DFT results

r²SCAN gives CaIr<sub>2</sub>GaAs (P4/nmm) a size of the Ga NMR quadrupolar coupling C<sub>Q</sub> of 13.0 MHz, a maximum gallium nuclear quadrupole resonance (NQR) frequency of 6.49 MHz, an arsenic electric field gradient (V<sub>zz</sub>) of -7.28 ×10²¹ V/m², a (V<sub>xx</sub> − V<sub>yy</sub>)/V<sub>zz</sub> at the As site of 0.00, a size of the As NMR quadrupolar coupling C<sub>Q</sub> of 54.7 MHz and a maximum arsenic nuclear quadrupole resonance (NQR) frequency of 27.4 MHz.